Simulation summary

formula; symmetry; system; functional; remark; result
Gd₃RuO₇ (gadolinium ruthenium oxide); Cmcm, no. 63; -; r2SCAN+rVV10; -; formation energy -3.02 eV per atom
Pt₄HgCdB₂ (platinum mercury cadmium boride); I-42m, no. 121; -; DFT (PBEsol); -; calculated bandgap energy 0.00 eV
Cs5Ba4Ca10Sn5As4; P4mm; -; r2SCAN+rVV10; -; V/N 38.9 Å³/atom
Sc-Ti-Mo-Tc compound ScTi₂Mo₂Tc₂; R-3m, no. 166; (0001) facet; r2SCAN meta-GGA; -; WF 3.52 eV
ZnWN₂ (zinc tungsten nitride); R3m, no. 160; -; HSE06 hybrid DFT; -; "calculated smallest valence-to-conduction band separation at the same k-point 2.50 eV; calculated energy gap including spin-orbit interaction 0.36 eV"
RuBe₂H₆ (ruthenium beryllium hydride); C2/m, no. 12; -; r2SCAN meta-GGA; -; formation energy 0.00 eV per atom
TiW₄N₆ (titanium tungsten nitride); C222₁, no. 20; -; r2SCAN meta-GGA; -; "crystallographic density D_x 12.46 g cm⁻³; formation energy with respect to competing phases 154 meV/atom; cohesive energy (E_coh) 6.61 eV per atom"
Ti3O3N2; Cmcm; -; HSE06 hybrid DFT; -; V/N 11.3 Å³/atom
Sr₃Th₃F₁₆ (strontium thorium fluoride); P31m, no. 157; -; r2SCAN meta-GGA; -; ε_∞ (r2SCAN) 3.08
Ti₂SnO₆ (titanium tin oxide); P-31m, no. 162; -; HSE06 hybrid DFT; -; total magnetic moment per atom 0.00 μB/atom
Rb₂GdScO₄ (rubidium gadolinium scandium oxide); P2/c, no. 13; -; PBEsol, at the ground state's structure; -; estimated depth of the Ce³⁺ 5d level below the conduction band edge 0.22 eV
Mg-Hf-Zr-Ir compound Mg₂HfZrIr₄; P4/mmm, no. 123; -; r2SCANh; -; formation energy -0.96 eV per atom
NiPd2; P-3m1; -; r2SCAN meta-GGA; -; "crystallographic density D_x 10.87 g cm⁻³; formation energy with respect to competing phases 5 meV/atom; cohesive energy (E_coh) 4.30 eV per atom; DOS at the Fermi level 0.54 per eV per atom"
Cu6Ge5O14(CO4); P1; -; r2SCAN+U; -; "crystallographic density D_x 3.60 g cm⁻³; formation energy with respect to competing phases 94 meV/atom"
MgNb₂O₄ (magnesium niobium oxide); Pm, no. 6; -; r2SCAN meta-GGA; -; calculated bandgap energy 1.62 eV
Y2O2(O2); C2/m; -; r2SCAN+rVV10; -; total magnetic moment per atom 0.00 μB/atom
Nb₄W₉Se₂₆ (niobium tungsten selenide); P-62c, no. 190; (0001) facet; r2SCAN+rVV10; -; surface energy 0.17 J/m²
Ruddlesden–Popper Fe₂Sr₃O₅F₂; -; -; r2SCAN+U; -; V/N 13.5 Å³/atom
delafossite AgRhO2; R-3m; (01-12) surface; r2SCAN meta-GGA; -; ΔE_ads of undissociated H₂ at the r²SCAN level -0.64 eV
Pd2CuAg; P4/mmm; -; r2SCAN+rVV10; -; "crystallographic density D_x 11.07 g cm⁻³; formation energy with respect to competing phases 15 meV/atom; cohesive energy (E_coh) 4.13 eV per atom; DOS at the Fermi level 0.44 per eV per atom"
Ir₃PdSb₄ (iridium palladium antimonide); P6₃/mmc, no. 194; -; r2SCAN meta-GGA; -; total magnetic moment per atom 0.00 μB/atom
PbSnO3; Ima2; -; r2SCAN meta-GGA; -; formation energy -1.57 eV per atom
AgYP₂S₆; Cc, no. 9; -; r2SCAN+U+rVV10; -; V/N 22.7 Å³/atom
GdAsO4; P21/c; -; r2SCAN meta-GGA; the magnetic order is undecided; total magnetic moment per atom 1.17 μB/atom
Cs₂TeO₄; Pnma, no. 62; -; PBE0; -; V/N 24.9 Å³/atom
CdRbBrCl₂; P4/mbm, no. 127; -; r2SCAN+rVV10; -; "crystallographic density D_x 4.06 g cm⁻³; formation energy with respect to competing phases 18 meV/atom; cohesive energy (E_coh) 2.92 eV per atom"
ThCr2Si2-type Co₂ScSi₂; -; (105) facet, no spin; r2SCAN meta-GGA; -; surface energy 2.08 J/m²
SrLaSc3RuSn2; Pnma; -; r2SCAN meta-GGA; -; "crystallographic density D_x 5.36 g cm⁻³; formation energy with respect to competing phases 201 meV/atom; cohesive energy (E_coh) 4.36 eV per atom; DOS at the Fermi level 0.76 per eV per atom"
Ga₁₁Ca₁₂Si₁₂AsN₃₆; P1, no. 1; -; HSE06 hybrid DFT; -; calculated energy gap including spin-orbit interaction 3.64 eV
La₃BiTe₃ (lanthanum bismuth telluride); P2₁3, no. 198; -; a learned potential, on slabs that it relaxed and DFT didn't; -; "average surface energy of the equilibrium crystal shape from slabs relaxed with a machine-learned potential rather than DFT 0.82 J/m²; relative area of the predominant {hkl} family on the equilibrium crystal shape (ECS), from MLIP-optimized slabs without DFT reoptimization 34 %; Wulff shape flatness (MLIP-relaxed slabs, no DFT relaxation) 1; elongation of the Wulff polyhedron based on surface slabs relaxed by a machine-learned force field instead of DFT 1; ECS sphericity from MLFF-relaxed slabs without DFT relaxation 0.98"
Heusler MnRu₂Si; -; -; r2SCAN meta-GGA; -; "crystallographic density D_x 9.30 g cm⁻³; formation energy with respect to competing phases -111 meV/atom; cohesive energy (E_coh) 5.69 eV per atom; DOS at the Fermi level 0.49 per eV per atom"
Al₂V₃O₈ (aluminum vanadium oxide); P4₃2₁2, no. 96; (001) facet; r2SCAN meta-GGA; -; surface energy 1.12 J/m²